Calculations on a (0001) slab of hexagonal IrZn2Ge (No. 194) (4.1 Å thick film) with GGA-PBEsol yield a DOS within ~0.2 eV of EF of 0.222 states/eV per atom.

With HSE06 hybrid DFT, we obtain for the (001) surface of InAlSe2 (C2/c) (12.3 Å film) a computed bandgap energy of 1.64 eV.

With B3LYP, we obtain for Al4AsSb3 (P3m1) a computed largest energy gap near the Fermi level of 1.497 eV and a computed occupied-unoccupied gap of 1.497 eV.

With rVV10, we obtain for a neutral Pu vacancy in PuNTe (P4/nmm) (24-atom cell) an average displacement of first-nearest-neighbor atoms away from the defect site of 0.201 angstrom and a maximum host-atom displacement of 0.234 angstrom.

With GGA-PBEsol, we obtain for the H_N defect in tetragonal chromium nitride (No. 139) (site fraction 1/16) a DOS within ~0.4 eV of EF of 0.538 states/eV per atom, a net spin magnetic moment per cell of 0.000 μ_B and a largest atomic spin magnetic moment of 2.027 μ_B.

With MS-PBEl, we obtain for a (100) slab of tetragonal LaNi2BiSb (No. 129) (6.8 Å thick film) (remark: doubtful: it includes the strain energy of another functional's geometry) a γ_surf of 0.87 J m⁻².

With r²SCAN+SOC, we obtain for the Al_Sn defect in rhombohedral Sc4Au3Sn (No. 166) (site fraction 1/4) a substitution energy E_sub of 0.07 eV.

Calculations on Hf2PdNiSi2 (R3m) with LAK (remark: doubtful) yield a conduction-band effective mass of 0.78 m_0.